Computed values

| Formula | Symmetry | Case | expt. | Theory | Remark | E_surf [J/m2] |
|---|---|---|---|---|---|---|
| chalcopyrite lithium gallium telluride | - | (110)-oriented surface, 6.8 Å film | - | DFT-PBE | - | 0.29 |
| PdPtSi₂ | Pmc2₁, no. 26 | (010)-oriented surface, 12.1 Å film | - | vdW-DF-cx | doubtful: it includes the strain energy of another functional's geometry | 2.39 |
| NiCo₂Ir | Pmmm, no. 47 | (110)-oriented surface, 6.3 Å film | - | PW91 | not the ground state | 2.34 |
| pyrite-type OsS2 | Pa-3 | (001) surface, 5.7 Å film | - | DFT (LDA) | doubtful: it includes the strain energy of another functional's geometry | 1.81 |
| stishovite (SiO2) | P42/mnm | (101) surface, 11.3 Å film | SiO2 (amorphous): mean surface energy 0.259 J/m² (296 K, heat of solution) | PBE+D4 | doubtful: it includes the strain energy of another functional's geometry | 2.37 |
| ordered Mg₀.₂₅Cd₀.₇₅O | Amm2, no. 38 | (010)-oriented surface, 4.3 Å film | - | DFT-PBE | doubtful: it includes the strain energy of another functional's geometry | 1.95 |
| cesium hexachlorostannate (Cs₂SnCl₆) | Fm3̄m, no. 225 | (111)-oriented surface, 17.3 Å film | - | revPBE | doubtful: it includes the strain energy of another functional's geometry | -0.07 |
| ordered MgSe₀.₂₅Te₀.₇₅ | Cm, no. 8 | (010)-oriented surface, 4.5 Å film | - | DFT-PBE | - | 0.26 |